DFT results

Li2Mg3O6Ti in C2/m was studied in r2SCAN, where its splitting of the top two valence bands equals 0.00 eV. Within r2SCAN+rVV10, I6InRh in C2 is found to have an occupation n_5s per In atom of 1.1, a band center ε_5s − E_VBM of occupied In states of -5.81 eV, an occupation n_5p per In atom of 1.7, an occupation n_4d per Rh atom of 8.1, a band center ε_4d − E_VBM of occupied Rh states of -2.18 eV and an occupation n_5p per I atom of 5.1. Within r2SCAN+U shifted to the HSE06 gap, AmO7Si2V in C2 is found to have a c-axis refractive index at 589 nm of 1.83, a refractive index along the b axis at 589 nm of 1.91 and a refractive index n at 589 nm for polarisation normal to (100) of 1.94. B2CoFe in Pmc21 was studied in r2SCAN, where its elastic stiffness constant C44 equals 137 GPa, its elastic stiffness constant C55 equals 188 GPa and its elastic stiffness constant C66 equals 209 GPa. Within r2SCAN+rVV10, Cl6IPa in P-1 is found to have an occupation n_6d per Pa atom of 2.5, an occupation n_5f per Pa atom of 1.6, a band center ε_5f − E_VBM of occupied Pa states of -1.85 eV, an occupation n_5p per I atom of 4.7, a band center ε_5p − E_VBM of occupied I states of -1.06 eV and an occupation n_3p per Cl atom of 5.2. BaHP in R3m was studied in r2SCAN, where its electron effective mass equals 0.46 m_e. Within r2SCAN+rVV10, BiCLa3 in Pm-3m is found to have an EF-referenced center of mass of the occupied Bi 6s partial DOS of -11.18 eV, an occupation n_6p per Bi atom of 3.6 and an EF-referenced center of mass of the occupied Bi 6p partial DOS of -2.82 eV. Within r2SCAN, Ge2Mn2Th in I4/mmm is found to have a size of the spin moment per manganese atom with spin-orbit interaction included of 3.60 Bohr magnetons.